Computed values

We ran GGA-PBEsol on In5P2AsSb2 [I-4m2] and found that its bulk modulus is 53 GPa. When TlAlPAs [R3m] is calculated with GGA-PBEsol, the bulk modulus is 63 GPa. When Cu4Zr2Se5S [Cm] is calculated with PET-OMAD-S+D3(BJ) (machine-learned potential), the bulk modulus is 67 GPa. When Ba2AuP [R-3m] is calculated with GGA-PBEsol, the bulk modulus is 30 GPa. When ZrZnIn2 [P4/mmm] is calculated with GGA-PBEsol, the bulk modulus is 96 GPa. We ran GGA-PBEsol on Au2CaSnS3Te [Cm] and found that its bulk modulus is 44 GPa. When FeRhNi [I4mm] is calculated with GGA-PBEsol, the bulk modulus is 216 GPa. We ran PET-MAD-S 1.6 (machine-learned potential) on Sr2TeH2 [I4/mmm] and found that its bulk modulus is 37 GPa. We ran SevenNet-l3i5 (machine-learned potential) on SrPtAuIn [R3m] and found that its bulk modulus is 60 GPa. We ran GGA-PBEsol on BaSr2Au3O6 [C2/m] and found that its bulk modulus is 58 GPa. We ran HSE06 hybrid DFT on Sc2N [P63mc] and found that its bulk modulus is 111 GPa. We ran GGA-PBEsol on ScGaAlN3 [P63mc] and found that its bulk modulus is 172 GPa.